Simulation summary

formula  system  theory  remark  result
bare Si(100) slab with p(2×2) dimer buckling  surface Si atom (bonded to 3 Si, and to N of the adsorbate; 0.2 Å below the adsorbate-free surface's top heavy atom) beside the adsorbed product of the step SiMe3(NMe2) → SiMe3* + NMe2*, coverage = 0.85/nm2  HSE06 ΔSCF on r2SCAN+rVV10 geometries  its lab check passed, but had no case like this; the product may have lower forms  Si 2p3/2 binding energy (referenced to the vacuum level of the adsorbate-free surface, calibrated to one measured line) 104.74 eV; silicon 2p3/2 core-electron binding energy shift (ΔCEBE) from the same level in the substrate 0.45 eV
dried a-SiO2 with strained, exposed Si atoms and 1.4 free OH groups per nm²  Si atom (in C8H11O2Si; bonded to 2 O and C, and to O of the surface) of reacted SiPh(OMe)3 (split into C8H11O2Si (on O) and CH3O (on Si)), coverage = 0.69/nm2  PBEsol ΔSCF on r2SCAN+rVV10 geometries  its lab check passed, but had no case like this; one small patch, and a learned potential made the glass; the surface is metastable, as it has a lower form; other products may be lower  Si 2p3/2 binding energy (referenced to the vacuum level of the adsorbate-free surface, calibrated to one measured line) 106.64 eV; silicon 2p3/2 core-electron binding energy shift (ΔCEBE) from the same level in the substrate -1.93 eV
β-Si3N4(0001) slab terminated by 6.0 NH2 and 6.0 NH per square nanometer of surface  Si atom (in Cl4H2NSi2; bonded to N, Cl and Si, and to N of the surface) of the adsorbed product of the step N-Si(SiCl3)Cl2* + NH3 → N-Si(SiCl3)Cl(NH2)* + HCl (earlier: Si2Cl6 binds at N-H and loses Cl as HCl; SiCl3 = trichlorosilyl), coverage = 0.67/nm2  r2SCAN ΔSCF on r2SCAN+rVV10 geometries  its lab check passed, but had no case like this; the product may have lower forms  Si 2p3/2 binding energy (referenced to the vacuum level of the adsorbate-free surface, calibrated to one measured line) 105.76 eV; silicon 2p3/2 core-electron binding energy shift (ΔCEBE) from the same level in the substrate 1.09 eV; Si 2p3/2 core-level shift excluding final-state screening, relative to the same line of the substrate 0.96 eV; final-state contribution to the Si 2p3/2 core-level shift relative to the substrate peak 0.13 eV
clean (010)-oriented NiSi surface (Pnma convention, b shorter than a and c)  surface Si atom (bonded to 4 Ni and Si, and to N of the adsorbate; level with the adsorbate-free surface's top heavy atom) beside intact adsorbed NH3, coverage = 0.89/nm2  PBEsol ΔSCF on r2SCAN+rVV10 geometries  its lab check passed, but had no case like this; the thin slab distorts; the surface is metastable, as it has a lower form  EB(Si 2p3/2) (EF = 0, calibrated to one experimental line) 100.07 eV; silicon 2p3/2 core-electron binding energy shift (ΔCEBE) from the same level in the substrate 0.30 eV